crystal; symmetry; case; theory; result
NiAu; P4/nmm, no. 129; under an applied pressure of 8 GPa; rMS-RPBEl; "mean density of states in a window of roughly ±0.2 eV centred on EF 0.686 states/eV per atom; mean carrier speed at the Fermi energy 3.515 10⁵ m/s; spin polarization near EF -56.24 %; largest atomic spin magnetic moment 0.623 μB"
ordered Ba₂ZnSb₁.₅P₀.₅; Cm, no. 8; keeping the Ba₄Zn₂As₃P lattice; HSE06 hybrid DFT; "average nearest-neighbour interatomic distance 2.831 Å; mean Sb-site bond distance (CN = 2) 2.702 Å"